[HSE06 + Boltzmann transport with a constant relaxation time] orthorhombic NaPd3Si2 in Imm2, #44, r2SCAN-relaxed structure, c < a < b (remark: the same calculation in r2SCAN missed its lab check on Hall coefficients for a constant mean free path): ordinary Hall coefficient R0 at 295 K in a weak field parallel to a (negative for electron-like carriers) = 4.17 ×10⁻¹⁰ m³/C, initial slope dρ_H/dB of the ordinary Hall resistivity for B ∥ b at 295 K (negative if electron-like) = -12.5 ×10⁻¹⁰ m³/C, weak-field ordinary Hall constant at 295 K for a c-axis field (positive if hole-like) = -7.20 ×10⁻¹⁰ m³/C, direction-averaged initial slope dρ_H/dB of the ordinary Hall resistivity at 295 K (negative if electron-like) = -5.17 ×10⁻¹⁰ m³/C
[r²SCAN + spin-orbit coupling + Boltzmann transport with a constant mean free path] tetragonal dimolybdenum nitride, relaxed using the r2SCAN functional (remark: the same calculation in r2SCAN missed its lab check; the lattice has imaginary phonons at 295 K in one or more functionals): ordinary Hall coefficient R0 at 295 K in a weak field parallel to a (negative for electron-like carriers) = -1.46 ×10⁻¹⁰ m³/C, weak-field ordinary Hall constant at 295 K for a c-axis field (positive if hole-like) = -1.83 ×10⁻¹⁰ m³/C, direction-averaged initial slope dρ_H/dB of the ordinary Hall resistivity at 295 K (negative if electron-like) = -1.58 ×10⁻¹⁰ m³/C
[r²SCAN + Boltzmann transport with a constant mean free path] L10 HgPt, relaxed using the r2SCAN functional (remark: this method missed its lab check; the mean Hall coefficient's sign depends on the scattering that is assumed; the bands' parts of the mean Hall coefficient nearly cancel, so unequal scattering could change even its sign): ordinary Hall coefficient R0 at 295 K in a weak field parallel to a (negative for electron-like carriers) = -0.441 ×10⁻¹⁰ m³/C, weak-field ordinary Hall constant at 295 K for a c-axis field (positive if hole-like) = 2.60 ×10⁻¹⁰ m³/C, direction-averaged initial slope dρ_H/dB of the ordinary Hall resistivity at 295 K (negative if electron-like) = 0.574 ×10⁻¹⁰ m³/C
[LAK + Boltzmann transport with a constant relaxation time] cubic BRh6Ti2 in Fm-3m, #225, relaxed using the r2SCAN functional (remark: the same calculation in r2SCAN missed its lab check on Hall coefficients for a constant mean free path): ordinary RH at 295 K (low-field limit, negative if electron-like) = 3.09 ×10⁻¹⁰ m³/C
[r²SCAN + spin-orbit coupling + Boltzmann transport with a constant mean free path] hexagonal Rh3W in P63/mmc, #194, relaxed using the r2SCAN functional (remark: the same calculation in r2SCAN missed its lab check): ordinary Hall coefficient R0 at 295 K in a weak field parallel to a (negative for electron-like carriers) = 0.618 ×10⁻¹⁰ m³/C, weak-field ordinary Hall constant at 295 K for a c-axis field (positive if hole-like) = 2.62 ×10⁻¹⁰ m³/C, direction-averaged initial slope dρ_H/dB of the ordinary Hall resistivity at 295 K (negative if electron-like) = 1.29 ×10⁻¹⁰ m³/C
[r²SCAN + Boltzmann transport with a constant mean free path] tetragonal BaMg4Si3 in P4/mmm, #123, relaxed using the r2SCAN functional (remark: this method missed its lab check): ordinary Hall coefficient R0 at 295 K in a weak field parallel to a (negative for electron-like carriers) = 109 ×10⁻¹⁰ m³/C, weak-field ordinary Hall constant at 295 K for a c-axis field (positive if hole-like) = -26.1 ×10⁻¹⁰ m³/C, direction-averaged initial slope dρ_H/dB of the ordinary Hall resistivity at 295 K (negative if electron-like) = 63.8 ×10⁻¹⁰ m³/C
[PBEsol + Boltzmann transport with a constant mean free path] cubic HgZr3 in Pm-3n, #223, relaxed using the r2SCAN functional (remark: the same calculation in r2SCAN missed its lab check): ordinary RH at 295 K (low-field limit, negative if electron-like) = 5.39 ×10⁻¹⁰ m³/C
[HSE06 + Boltzmann transport with a constant mean free path] trigonal Al2MgSi2 in P-3m1, #164, relaxed using the r2SCAN functional (remark: the same calculation in r2SCAN missed its lab check): ordinary Hall coefficient R0 at 295 K in a weak field parallel to a (negative for electron-like carriers) = -9.26 ×10⁻¹⁰ m³/C, weak-field ordinary Hall constant at 295 K for a c-axis field (positive if hole-like) = -51.0 ×10⁻¹⁰ m³/C, direction-averaged initial slope dρ_H/dB of the ordinary Hall resistivity at 295 K (negative if electron-like) = -23.2 ×10⁻¹⁰ m³/C
[r²SCAN + Boltzmann transport with a constant relaxation time] Y2Ni3Si5 in Ibam, r2SCAN structure, axes c < a < b (remark: this method missed its lab check on Hall coefficients for a constant mean free path): ordinary Hall coefficient R0 at 295 K in a weak field parallel to a (negative for electron-like carriers) = 7.81 ×10⁻¹⁰ m³/C, initial slope dρ_H/dB of the ordinary Hall resistivity for B ∥ b at 295 K (negative if electron-like) = 9.76 ×10⁻¹⁰ m³/C, weak-field ordinary Hall constant at 295 K for a c-axis field (positive if hole-like) = 14.5 ×10⁻¹⁰ m³/C, direction-averaged initial slope dρ_H/dB of the ordinary Hall resistivity at 295 K (negative if electron-like) = 10.7 ×10⁻¹⁰ m³/C
[r²SCAN + spin-orbit coupling + Boltzmann transport with a constant mean free path] WNiP2 in P63/mmc, r2SCAN structure (remark: the same calculation in r2SCAN missed its lab check): ordinary Hall coefficient R0 at 295 K in a weak field parallel to a (negative for electron-like carriers) = 2.99 ×10⁻¹⁰ m³/C, weak-field ordinary Hall constant at 295 K for a c-axis field (positive if hole-like) = -11.8 ×10⁻¹⁰ m³/C, direction-averaged initial slope dρ_H/dB of the ordinary Hall resistivity at 295 K (negative if electron-like) = -1.94 ×10⁻¹⁰ m³/C
[RPBE + Boltzmann transport with electron-phonon scattering] NiZnSb in F-43m (remark: the same calculation in r2SCAN missed its lab check on Hall coefficients for a constant mean free path): ordinary RH at 295 K (low-field limit, negative if electron-like) = 1.30 ×10⁻¹⁰ m³/C, phonon-limited Hall mobility μH at 295 K = 13 cm²/(V s)
[r²SCAN + Boltzmann transport with a constant mean free path] Pd2Zn in Pnma, r2SCAN structure, axes b < a < c (remark: this method missed its lab check; the bands' parts of the mean Hall coefficient nearly cancel, so unequal scattering could change even its sign): ordinary Hall coefficient R0 at 295 K in a weak field parallel to a (negative for electron-like carriers) = -4.70 ×10⁻¹⁰ m³/C, initial slope dρ_H/dB of the ordinary Hall resistivity for B ∥ b at 295 K (negative if electron-like) = -1.90 ×10⁻¹⁰ m³/C, weak-field ordinary Hall constant at 295 K for a c-axis field (positive if hole-like) = 1.30 ×10⁻¹⁰ m³/C, direction-averaged initial slope dρ_H/dB of the ordinary Hall resistivity at 295 K (negative if electron-like) = -1.77 ×10⁻¹⁰ m³/C
[r²SCAN + Boltzmann transport with a constant relaxation time] tetragonal CaGe2Ru2 in I4/mmm, #139, relaxed using the r2SCAN functional (remark: this method missed its lab check on Hall coefficients for a constant mean free path; so anisotropic that a polycrystal's value can lie far from the mean): ordinary Hall coefficient R0 at 295 K in a weak field parallel to a (negative for electron-like carriers) = -9.92 ×10⁻¹⁰ m³/C, weak-field ordinary Hall constant at 295 K for a c-axis field (positive if hole-like) = 2.19 ×10⁻¹⁰ m³/C, direction-averaged initial slope dρ_H/dB of the ordinary Hall resistivity at 295 K (negative if electron-like) = -5.88 ×10⁻¹⁰ m³/C
[r²SCAN + Boltzmann transport with a constant relaxation time] tetragonal Pd5SeZn in P4/mmm, #123, relaxed using the r2SCAN functional (remark: this method missed its lab check on Hall coefficients for a constant mean free path; a component's sign depends on the scattering that is assumed): ordinary Hall coefficient R0 at 295 K in a weak field parallel to a (negative for electron-like carriers) = 4.72 ×10⁻¹⁰ m³/C, weak-field ordinary Hall constant at 295 K for a c-axis field (positive if hole-like) = 2.87 ×10⁻¹⁰ m³/C, direction-averaged initial slope dρ_H/dB of the ordinary Hall resistivity at 295 K (negative if electron-like) = 4.11 ×10⁻¹⁰ m³/C
[PBEsol + Boltzmann transport with electron-phonon scattering] hexagonal close-packed osmium (remark: the same calculation in r2SCAN missed its lab check on Hall coefficients for a constant mean free path): ordinary Hall coefficient R0 at 295 K in a weak field parallel to a (negative for electron-like carriers) = 1.22 ×10⁻¹⁰ m³/C, weak-field ordinary Hall constant at 295 K for a c-axis field (positive if hole-like) = 0.881 ×10⁻¹⁰ m³/C, direction-averaged initial slope dρ_H/dB of the ordinary Hall resistivity at 295 K (negative if electron-like) = 1.11 ×10⁻¹⁰ m³/C, 295 K Hall mobility calculated from directional means (phonon scattering only) = 16 cm²/(V s)
[r²SCAN + spin-orbit coupling + Boltzmann transport with a constant relaxation time] orthorhombic NiP2Ta in Pnma, #62, r2SCAN cell and atomic positions, with c > a > b (remark: the same calculation in r2SCAN missed its lab check on Hall coefficients for a constant mean free path): ordinary Hall coefficient R0 at 295 K in a weak field parallel to a (negative for electron-like carriers) = 9.85 ×10⁻¹⁰ m³/C, initial slope dρ_H/dB of the ordinary Hall resistivity for B ∥ b at 295 K (negative if electron-like) = 3.90 ×10⁻¹⁰ m³/C, weak-field ordinary Hall constant at 295 K for a c-axis field (positive if hole-like) = 0.858 ×10⁻¹⁰ m³/C, direction-averaged initial slope dρ_H/dB of the ordinary Hall resistivity at 295 K (negative if electron-like) = 4.87 ×10⁻¹⁰ m³/C